First-principles data

The point defect Ti(Zr) in C3Nb3Zr [R3m, #160] (1 out of 4) was studied in MACE-MPA-0 (machine-learned potential), where its ΔE_sub equals -0.17 eV.

The point defect Bi(Sn) (site 3 of 3) in S4Se4Sn3Ti [Pm, #6] (1 out of 6) was studied in rVV10, where its ΔE_sub equals 0.94 eV.

The point defect Ge(Sb) (site 5 of 5) in In7P2Sb5 [P1, #1] (1 out of 10) was studied in r2SCAN, where its ΔE_sub equals 0.84 eV.

The point defect Ga(Al) in AlCs2F5 [P4/mmm, #123] (1 out of 4) was studied in MACE-MPA-0 (machine-learned potential), where its ΔE_sub equals 3.32 eV.

Within HSE06, the point defect Te(Si) (site 1 of 2) in O2Si [C2/c, #15] (1 out of 12) is found to have a ΔE_sub of 7.31 eV.

The point defect W(Si) (site 4 of 5) in 15R-CSi (1 out of 35) was studied in OFR2 (remark: doubtful: it includes the strain energy of another functional's geometry), where its ΔE_sub equals 4.35 eV.

Within PBEsol, the point defect Pb(Ti) (14-fold site) in omega-Ti (1 out of 36) is found to have a ΔE_sub of -0.11 eV.

Within HSE06, the point defect P(As) (site 2 of 2) in As4In7Sb3 [R3, #146] (1 out of 8) is found to have a ΔE_sub of 0.13 eV.

The point defect Mn(Ti) in AlPtRuTi [P4mm, #99] (1 out of 8) was studied in r2SCAN, where its ΔE_sub equals 0.40 eV.

The point defect Au(Cd) in Ag2CdGeS4 [Pna21, #33] (1 out of 4) was studied in LDA (remark: doubtful: it includes the strain energy of another functional's geometry), where its ΔE_sub equals 1.78 eV.

Within vdW-DF2, the point defect Sb(Sn) in Se4SnZn2 [I-42m, #121] (1 out of 5) (remark: doubtful: it includes the strain energy of another functional's geometry) is found to have a ΔE_sub of 1.03 eV.

Y substituting for Sr (site 3 of 3) in SrSiO3 [P-1] (1 in 6) was studied in optPBE-vdW (remark: doubtful: it includes the strain energy of another functional's geometry), where its ΔE_sub equals 1.50 eV.

The point defect P(Te) (site 1 of 4) in Sn5Te7 [P-3m1, #164] (1 out of 21) was studied in PET-OMAD-S (machine-learned potential) (remark: doubtful: it includes the strain energy of another functional's geometry), where its ΔE_sub equals 0.84 eV.

The point defect Ga(Zn) (9-fold site) in LaRh2Zn5 [Immm, #71] (1 out of 20) was studied in r2SCAN+SOC (remark: doubtful: it includes the strain energy of another functional's geometry), where its ΔE_sub equals -0.40 eV.

Within PET-OMat-S (machine-learned potential), Cu substituting for Si (site 2 of 3) in HP2-SiS2 [P21/c] (1 in 12) is found to have a ΔE_sub of 3.51 eV.

Within HSE06, the point defect Ga(In) in chalcopyrite CuInTe2 (1 out of 8) is found to have a ΔE_sub of 0.07 eV.

The point defect K(Ba) in AlBaCaPt [R3m, #160] (1 out of 7) was studied in AM05 (remark: doubtful: it includes the strain energy of another functional's geometry), where its ΔE_sub equals 0.69 eV.

Within PBEsol, the point defect C(N) in HfNZr [P3m1, #156] (1 out of 9) is found to have a ΔE_sub of 1.97 eV.

Within HSE06, As substituting for Fe in cubic BaFeO3 [Pm-3m] (1 in 7) (remark: doubtful: it includes the strain energy of another functional's geometry) is found to have a ΔE_sub of -1.18 eV.

The point defect N(S) in rock-salt PuS (1 out of 16) was studied in PBEsol (remark: doubtful), where its ΔE_sub equals 1.59 eV.

Within HSE06+D3(BJ), Rh substituting for Pt (site 1 of 2) in VPt3S8 [P-3m1] (1 in 9) is found to have a ΔE_sub of -0.38 eV.

The point defect Sn(Ti) (site 4 of 4) in HfN4Ti5Zr2 [Pmm2, #25] (1 out of 15) was studied in r2SCAN+SOC, where its ΔE_sub equals 3.47 eV.

Sb substituting for Sn in Co4Ga3Sn [R-3m] (1 in 4) was studied in r2SCAN+rVV10, where its ΔE_sub equals 0.20 eV.

Within HSE06, P substituting for As (site 4 of 4) in Zr7As4 [P-1] (1 in 16) is found to have a ΔE_sub of -0.36 eV.